When Hf5AlN8 (space group Pm) (dopants close together) is calculated with PBEsol, the pair binding energy (negative = bound) is 0.315 eV. We ran r2SCAN on the (110) face of beta-LiPb (7.6 Å thick film) (remark: doubtful: it includes the strain energy of another functional's geometry) and found that its surface energy per unit area is 0.49 J/m2. We ran r2SCAN on the (010) face of ScCoSi (space group Pnma) (6.0 Å thick film) and found that its average DOS within approximately ±0.2 eV of the Fermi level is 0.609 states/eV per atom. When RhAl2 (space group Fm-3m) is calculated with r2SCAN, the average DOS within approximately ±0.4 eV of the Fermi level is 0.397 states/eV per atom.